Crystal	Space group	Method	Result
Ra2CuAmO6	I4/mmm	r2SCAN+U	magnitude of the Cu spin magnetic moment with spin-orbit coupling 0.62 Bohr magnetons; magnitude of the Am spin magnetic moment with spin-orbit coupling 3.07 Bohr magnetons
Rb4PbCu3F12	Im-3m	r2SCAN+U	magnitude of the Cu spin magnetic moment with spin-orbit coupling 0.80 Bohr magnetons
K2Sc2US6	C2/m	r2SCAN+rVV10	magnitude of the U spin magnetic moment with spin-orbit coupling 1.75 Bohr magnetons
Sr2ScOsO6	P2_1/c	r2SCAN	magnitude of the Os spin magnetic moment with spin-orbit coupling 1.27 Bohr magnetons
La3YSb2	Ibam	r2SCAN+rVV10	magnitude of the La spin magnetic moment with spin-orbit coupling 0.21 Bohr magnetons; total spin moment (SOC included) 1.40 μB per formula unit
HfCr2Al4	I4/mmm	r2SCAN	magnitude of the Cr spin magnetic moment with spin-orbit coupling 2.75 Bohr magnetons
Co2PtSn4	R-3m	r2SCAN	magnitude of the Co spin magnetic moment with spin-orbit coupling 0.66 Bohr magnetons
Np3O7F	Cmmm	r2SCAN+U	magnitude of the Np spin magnetic moment with spin-orbit coupling 1.72 Bohr magnetons
Fe4Ir2GaSi	P-4m2	r2SCAN	magnitude of the Ir spin magnetic moment with spin-orbit coupling 0.32 Bohr magnetons; total spin moment (SOC included) 10.82 μB per formula unit
Ba2PbOsO6	P-1	r2SCAN	magnitude of the Os spin magnetic moment with spin-orbit coupling 0.85 Bohr magnetons; total spin moment (SOC included) 1.90 μB per formula unit
Bi2CoO6	P4_2/mnm	r2SCAN+U	magnitude of the Co spin magnetic moment with spin-orbit coupling 2.60 Bohr magnetons
KMgUCl6	P-31c	r2SCAN+U	magnitude of the U spin magnetic moment with spin-orbit coupling 2.61 Bohr magnetons; total spin moment (SOC included) 2.90 μB per formula unit
Cu2NiSnSe4 (CNTSe)	P1	r2SCAN	magnitude of the Ni spin magnetic moment with spin-orbit coupling 1.21 Bohr magnetons
LiCmCl4	I4_1/a	r2SCAN	size of the spin moment μS per curium atom with spin-orbit interaction included 6.58 Bohr magnetons; total spin moment (SOC included) 6.84 μB per formula unit
KPu2F8	C2/m	r2SCAN+U	magnitude of the Pu spin magnetic moment with spin-orbit coupling 3.86 Bohr magnetons; total spin moment (SOC included) 8.68 μB per formula unit
Sr2ZnNpO6	C2/m	r2SCAN	magnitude of the Np spin magnetic moment with spin-orbit coupling 0.94 Bohr magnetons
CaAuF6	P-1	r2SCAN	magnitude of the Au spin magnetic moment with spin-orbit coupling 0.36 Bohr magnetons
La4UN5	I4	r2SCAN	magnitude of the U spin magnetic moment with spin-orbit coupling 0.73 Bohr magnetons
Ti6CoIr5	Cmmm	r2SCAN	magnitude of the Co spin magnetic moment with spin-orbit coupling 1.68 Bohr magnetons
TiMnAu6	C2/m	r2SCAN	magnitude of the Mn spin magnetic moment with spin-orbit coupling 4.34 Bohr magnetons; total spin moment (SOC included) 4.52 μB per formula unit
Ni2Pt	C2/m	r2SCAN	magnitude of the Ni spin magnetic moment with spin-orbit coupling 0.92 Bohr magnetons; magnitude of the Pt spin magnetic moment with spin-orbit coupling 0.38 Bohr magnetons; total spin moment (SOC included) 2.06 μB per formula unit
PbMnF6	Fm-3m	r2SCAN+U	magnitude of the Mn spin magnetic moment with spin-orbit coupling 2.54 Bohr magnetons
GdWO4Cl	C2/m	r2SCAN	magnitude of the Gd spin magnetic moment with spin-orbit coupling 6.85 Bohr magnetons
Mg2MnWO6	R3	r2SCAN+U	magnitude of the Mn spin magnetic moment with spin-orbit coupling 4.09 Bohr magnetons
Hf3Ta3FeGa2	P-62m	r2SCAN	magnitude of the Fe spin magnetic moment with spin-orbit coupling 0.49 Bohr magnetons
KPuO2(CO3)	P63/mmc	r2SCAN+U	magnitude of the Pu spin magnetic moment with spin-orbit coupling 2.33 Bohr magnetons
Ra2BiCmO6	C2/m	r2SCAN	size of the spin moment μS per curium atom with spin-orbit interaction included 6.05 Bohr magnetons
Mn2CuAu6	P42/mnm	r2SCAN	magnitude of the Mn spin magnetic moment with spin-orbit coupling 4.22 Bohr magnetons; total spin moment (SOC included) 8.85 μB per formula unit
Na2NpF8	I4/mmm	r2SCAN+U	magnitude of the Np spin magnetic moment with spin-orbit coupling 0.86 Bohr magnetons; total spin moment (SOC included) 0.90 μB per formula unit
K3UF7	I4_1/a	r2SCAN+U	magnitude of the U spin magnetic moment with spin-orbit coupling 1.56 Bohr magnetons; total spin moment (SOC included) 1.90 μB per formula unit
TlPbSnBr6	P-31c	r2SCAN+rVV10	magnitude of the Sn spin magnetic moment with spin-orbit coupling 0.22 Bohr magnetons
CsLiPuBr6	P-31c	r2SCAN+U	magnitude of the Pu spin magnetic moment with spin-orbit coupling 3.83 Bohr magnetons; total spin moment (SOC included) 3.86 μB per formula unit